Q: What does r2SCAN give for the lithium vanadium oxide Li2V7O9 (space group C2/m)?
A: The volume per atom is 9.2 Å3/atom.

Q: What does HSE06, on r2SCAN's cells give for Sr3(CN2)2Te (space group P-3m1)?
A: The pressure coefficient of the HSE06 band gap is -50.1 meV per GPa.

Q: What does r2SCAN+rVV10 give for the molybdenum rhenium selenide MoRe2Se4 (space group P-1)?
A: The theoretical smallest direct gap is 1.41 eV.

When CoSi2 (Fm-3m) is measured, the Young's modulus is 160 GPa.
Q: What does r2SCAN give for fluorite-type CoSi2?
A: The shear elastic modulus is 80 GPa and the Young's modulus E is 211 GPa.